formula	space group	system	functional	remark	result
TiNbN2	P4/mmm	+1.5% biaxial strain in the (001) plane	PBEsol	-	density of states within about 0.2 eV of the Fermi level 0.478 states/eV per atom; mean Fermi velocity 7.646 10⁵ m/s; energy relative to the unstrained cell 9.881 meV/atom; mean in-plane stress, positive in tension 10.58 GPa
MnFeNi₂	I4̄m2, No. 119	-	PBE	not the ground state	density of states within about 0.2 eV of the Fermi level 0.926 states/eV per atom; mean Fermi velocity 2.442 10⁵ m/s; spin polarisation near the Fermi level -15.75 %; largest spin moment on one atom 2.951 μB